- LaOH(110) slab (space group F-43m), 11.9 Å thick layer: DFT (LDA) (remark: doubtful: it includes the strain energy of another functional's geometry) surface energy per unit area 0.94 J/m²
- MgNi₂In (space group P4/mmm), Cu on the Mg site (Cu_{Mg}), 1 in every 8 substituted: DFT-r2SCAN substitutional energy 0.67 eV
- NbNi(101) slab (space group P4/mmm), 13.2 Å thick layer: HSE12s DOS within ~0.2 eV of E_F 0.843 states/eV per atom
- GeSbTe (space group Pnna), ultrathin sheet, 1L: rev-vdW-DF2 theoretical band gap 1.05 eV